First-principles data

compound	space group	system	functional	remark	result
Hf2ZrIn3	Cmmm	-	r2SCAN	-	lattice parameter along the a axis 4.404 Å; lattice parameter b 13.22 Å; unit-cell parameter c 4.441 Å; mass per unit volume 10.18 g/cm³; mean distance to the closest neighbouring atom 3.107 Å; shortest interatomic distance d_min 3.091 Å
zirconium vanadium sulfide (ZrVS₄)	No. 7	P on the S site (P_{S}) (site 3 of 4), 1 in 16	PBEsol	-	N(E) within ~0.4 eV of E_F 0.349 states/eV per atom; near-E_F spin polarization 59.69 %; total magnetic moment per cell 3.027 μ_B; max. atomic spin moment m_s 0.997 μ_B
Li₄CuNBr₂(100) surface	No. 71	7.3 Å film	r2SCAN+D4	-	VBM depth below vacuum 3.55 eV
Ba2La2ZnW2O12	R-3	neutral W interstitial, 38-atom cell	PBEsol	doubtful: the cell isn't fully relaxed	total magnetic moment per cell 1.466 μ_B; max. atomic spin moment m_s 0.990 μ_B
MoGe₂O₆(001) surface	No. 15	10.6 Å film	r2SCAN	-	VBM depth below vacuum 5.74 eV
lanthanum copper silicide (La₂CuSi₂)	No. 12	-	r2SCAN-L	-	N(E) within ~0.4 eV of E_F 0.616 states/eV per atom
Y₂Pd₃Ga₄Al intermetallic	No. 115	neutral antisite Al on the Ga sublattice (Al_{Ga}) (site 1 of 3), 30-atom cell	PBEsol	doubtful: it relaxed to a cell whose proportions differ from the given one's by over 8%	N(E) within ~0.4 eV of E_F 0.521 states/eV per atom
Cu₂ZnSnSSe₃	No. 1	Cl on the S site (Cl_{S}), 1 in 4	PBEsol	-	substitution energy 0.38 eV
LaYAg₂ intermetallic	No. 225	(110) facet, 5.2 Å film	HSE06	-	work function φ 2.98 eV
Mg2La3In	P4/mmm	-	MACE-MPA-0 (machine-learned potential)	-	lowest zone-centre optic mode frequency (negative when imaginary) 58.94 cm⁻¹
yttrium carbide (Y₃C)	No. 71	-	PBEsol	doubtful: it relaxed to a cell whose proportions differ from the given one's by over 8%	cell volume per atom 24.6 Å^3/atom
Hf₃Ta₃Zr₂V intermetallic	No. 146	-	PBEsol	-	reflectivity at 589 nm 57.80 %; index of refraction n for 589 nm light 2.484; index of refraction n for 193 nm light 1.163; optical constant k at λ = 193 nm 2.571
dysprosium titanium germanide (DyTiGe)	-	(001) film, about 8 Å thick	PBEsol+SOC	-	magnetization M 1.66 μ_B/atom
ordered Rb₀.₅K₁.₅NaAs	No. 156	neutral Na monovacancy (V_{Na}) (site 1 of 2), 32-atom cell	r2SCAN+rVV10	-	total magnetic moment per cell 1 μ_B; max. atomic spin moment m_s 0.234 μ_B
scandium iron sulfide (Sc₂FeS₄)	No. 141	Co on the Fe site (Co_{Fe}), 1 in 4	r2SCAN	doubtful: the average over energy may be far from the value at the Fermi level itself, and can even change the other way	N(E) within ~0.4 eV of E_F 0.202 states/eV per atom; near-E_F spin polarization -97.28 %
Cs2Pt3Se4	Fmmm	Br substituting for Se, 1 in 16	r2SCAN+D3(BJ)	-	total magnetic moment per cell 1 μ_B; max. atomic spin moment m_s 0.199 μ_B
ordered MoS₁.₅Te₀.₅	No. 10	neutral Te self-interstitial (Teᵢ), 24-atom cell, from the pure elements	HSE06+D3(BJ)	doubtful: it includes the strain energy of another functional's geometry	defect formation energy 1.61 eV
ordered Ta₀.₂Nb₀.₈Mn(110) surface	No. 123	8.6 Å film	r2SCAN	-	magnetization M 0.49 μ_B/atom
ζ′-Au₅Sn	-	Zr on the Sn site (Zr_{Sn}), 1 in 4	PBEsol	-	N(E) within ~0.4 eV of E_F 0.329 states/eV per atom
W2Mo5C7	P-6m2	Ta substituting for Mo (site 1 of 3), 20% Ta	rev-vdW-DF2	-	N(E) within ~0.4 eV of E_F 0.285 states/eV per atom
NbPdGa intermetallic	No. 107	-	HSE06	-	N(E) within ~0.2 eV of E_F 0.322 states/eV per atom; ⟨v_F⟩ 6.032 10⁵ m/s
calcium magnesium arsenide (CaMg₅As₄)	No. 164	-	HISS	-	conduction-band effective mass 0.34 m0
lanthanum titanium iridium phosphide (La₂TiIr₄P₃)	No. 115	neutral interstitial Ar atom (Arᵢ), 30-atom cell	r2SCAN	-	N(E) within ~0.4 eV of E_F 0.494 states/eV per atom
ordered K₀.₂Na₀.₈I(100) surface	No. 71	4.6 Å film	PBEsol	-	γ_surf 0.18 J/m^2